{"formula": "ScInGa2O6", "sg": "#146", "xc": "DFT-PBE", "remark": "doubtful: it includes the strain energy of another functional's geometry", "energy of formation [eV/atom]": -2.13}
{"formula": "W3SeO12", "sg": "#47", "xc": "MACE-MPA-0 (machine-learned potential)", "volume [Å³/atom]": 13.9}